Calculated properties

Task: estimate the r²SCAN result for Lu2Cu2O5(100) (Pna21, no. 33) (outermost layer half a layer of O, subsurface Cu, Lu, half a layer of O, O, 2 O, Lu, Cu, Cu, Lu, 2 O, O, 2 O, Lu, Cu, Cu, Lu, 2 O, O, 2 O, Lu, Cu, Cu, Lu, 2 O and O).
Answer: magnetization integrated within the sphere around each topmost Cu atom 0.54 μ_B

Q: What does r2SCAN with HSE06 band edges give for Li incorporated on the Ca sublattice in Ca6SnO8 (Fm-3m, no. 225)?
A: The 0–0 transition energy for electron capture starting from charge state 0 is 3.81 eV, the Franck–Condon shift for electron capture at charge 0 is 0.91 eV, the mean energy of the phonons coupled to electron capture by a center of charge 0 is 53 meV, the lower-bound estimate of the Huang–Rhys parameter S for electron trapping in charge state 0 is 17.2, the classical electron capture barrier for charge state 0 is 2.31 eV and the Eem (radiative e⁻ capture, initial charge 0) is 2.90 eV.

Q: What does r²SCAN give for Sr4Mg3Ag (P4/mmm, no. 123)?
A: The calculated energy band gap is 0.00 eV.

Task: estimate the r²SCAN result for MoMnAs2(001) (Pmn21, no. 31) (outermost layer As, subsurface Mo and, on the other side, outermost layer As, subsurface Mn).
Answer: mean specific surface energy 1.35 J/m2 and mean direction-averaged surface stress (tensile positive) -0.1 N/m

Q: What does r2SCAN with HSE06 band edges give for a F interstitial in monoclinic gallium sesquioxide (growth conditions most conducive to defect formation)?
A: The formation energy E_f of the defect with charge +3 for a Fermi level at the top of the valence band is 0.14 eV, the formation energy E_f of the defect with charge +2 for a Fermi level at the top of the valence band is 0.41 eV, the formation energy E_f of the defect with charge +1 for a Fermi level at the top of the valence band is 1.38 eV, the formation energy E_f of the defect with charge 0 for a Fermi level at the top of the valence band is 3.44 eV and the formation energy E_f of the defect with charge -1 for a Fermi level at the top of the valence band is 4.97 eV.

Q: What does r²SCAN give for Sr4PdO6 (R-3c, no. 167)?
A: The mean atomic volume is 14.8 A^3/atom.

Task: estimate the r²SCAN result for CaPdF4(112) (I4/mcm, no. 140) (outermost layer F, subsurface 2 F).
Answer: onset of empty surface states below the bulk CB edge 1.19 eV and azimuthally averaged tensile surface stress 1.4 N/m

Q: What does r²SCAN give for the neutral B vacancy in Nb2B3 (Cmcm, no. 63) (4c site (0, 0.48, 0.25), under B-rich conditions)?
A: The defect formation enthalpy ΔHf is 0.84 eV.

Task: estimate the HSE result for Na2Ni(SeO4)2·2H2O(01-2) (P-1, no. 2) (outermost layer H, subsurface H, 2 O and Na, from the bulk band edges).
Answer: EA 2.70 eV

Task: estimate the r²SCAN result for BaZnAsF(101) (P4/nmm, no. 129) (outermost layer Ba, subsurface ZnF).
Answer: surface relaxation Δz of the outer Ba atoms (relative to the slab center, outward positive) -0.14 Å

Task: estimate the r²SCAN result for VW2Al(011) (Ama2, no. 40) (outermost layer half a layer of V, subsurface W2Al).
Answer: work function 4.12 eV

Q: What does HSE give for antisite S on the B sublattice in Cu2B2SeS3 (C2, no. 5)?
A: The ε(+1/0) − Ev is 0.24 eV, the Ec − ε(+1/0) is 2.33 eV, the ε(0/-1) − Ev is 1.05 eV, the Ec − ε(0/-1) is 1.52 eV, the ε(-1/-2) − Ev is 1.55 eV and the Ec − ε(-1/-2) is 1.02 eV.